crystal & space group & case & functional & closest Zn···Zn contact [Å] & shortest Zn–Cu distance [Å] & closest Cu···Cu contact [Å] \\
\hline
cubic Cu & Fm-3m & randomly distributed substitutional Zn on Cu sites, N_defects/N_sites = 5.8/100 & PBEsol & 2.59 & 2.50 & 2.49 \\